DFT results

## NaV2O5 (Pmmn)
r2SCAN+D4 results
m_spin(V): 0.36 μB